Calculated properties

| Compound | Symmetry | System | Method | Remark | Result |
|---|---|---|---|---|---|
| Zn2AuMg | I4/mmm, No. 139 | cadmium substituting for zinc, 1 out of 16 | DFT (r2SCAN) | doubtful | DOS near EF (about ±0.4 eV) 0.227 states/eV per atom |
| W4VGe2Si8 | Fmm2, No. 42 | neutral germanium-on-tungsten antisite defect (next to 3 Ge and 7 Si), supercell size: 45 atoms | hybrid DFT (HSE06) | - | DOS near EF (about ±0.4 eV) 0.137 states/eV per atom |
| ZrTaIr2 | P4/mmm | - | r²SCAN+rVV10 | - | DOS near EF (about ±0.4 eV) 0.669 states/eV per atom |
| copper(I) tetrathiophosphate | P-43m, No. 215 | neutral sulfur interstitial, supercell size: 32 atoms | BEEF-vdW | - | DOS near EF (about ±0.4 eV) 0.389 states/eV per atom |
| V5Ba5O14 | P-3m1, No. 164 | niobium substituting for vanadium (site 2 of 3), 1 out of 5 | DFT (r2SCAN) | doubtful: the run may have ended in a false, metastable or unconverged electronic or spin state | DOS near EF (about ±0.4 eV) 0.277 states/eV per atom; spin polarisation near the Fermi level 91.15 % |
| TaCrGaC | P-6m2 | neutral H interstitial, 32-atom cell | GAM | - | DOS near EF (about ±0.4 eV) 0.486 states/eV per atom; spin polarisation near the Fermi level 24.27 %; net μ_spin per cell 14.55 μ_B; maximum local spin moment 2.009 μ_B |
| Ga6Al2N5As3 | P1 | - | DFT (LDA) | - | DOS near EF (about ±0.4 eV) 0.060 states/eV per atom |
| Ba2Pt4Ga3Sb | C222 | - | hybrid DFT (HSE06) | - | DOS near EF (about ±0.4 eV) 0.314 states/eV per atom |
| CuPdCa2P2 | P-6m2, No. 187 | - | DFT (r2SCAN) | - | DOS near EF (about ±0.4 eV) 0.307 states/eV per atom |
| CoWZrSi2 | I-4m2, No. 119 | neutral cobalt vacancy defect, supercell size: 25 atoms | DFT (r2SCAN) | - | DOS near EF (about ±0.4 eV) 0.663 states/eV per atom; spin polarisation near the Fermi level -17.27 %; net μ_spin per cell 9.025 μ_B; maximum local spin moment 1.502 μ_B |
| HfTa5W6 | C2/m | neutral Ta vacancy (site 2 of 3), 24-atom cell | r²SCAN+SOC | - | DOS near EF (about ±0.4 eV) 0.917 states/eV per atom |
| BaZnSn | P63/mmc | - | hybrid DFT (HSE06) | - | DOS near EF (about ±0.4 eV) 0.197 states/eV per atom |